{"compound": "wurtzite AlN", "space_group": "P63mc", "system": "Ca on Al's site next to a vacancy of Al, net spin 2 μB at charge -2 and 1 μB at charge -3, in a metastable form at charge -2", "method": "DFT-HSE06", "remark": "the pair isn't bound at some charges; such energies were too low in their lab check", "vertical emission energy for radiative electron capture at charge state -2 [eV]": 2.19, "vertical defect-to-conduction-band transition energy, initial charge -3 [eV]": 3.61, "vertical luminescence energy for valence-band hole capture, initial defect charge -3 [eV]": 1.98, "vertical photoionization energy for hole emission from charge state -2 [eV]": 3.40}
{"compound": "monoclinic HfO2", "space_group": "P21/c", "system": "C on O's site next to Si on Hf's site, on the O site with 4 Hf neighbours at a mean 2.20 Å, net spin 0 μB at charge +2 and 1 μB at charge +1, in a metastable form at charge +2", "method": "DD-r2SCAN", "remark": "it has rearranged away from the named sites; one charge is never the lowest (negative U); the host also self-traps holes; such values missed their lab check", "vertical luminescence energy for valence-band hole capture, initial defect charge +1 [eV]": 1.40, "vertical photoionization energy for hole emission from charge state +2 [eV]": 4.01}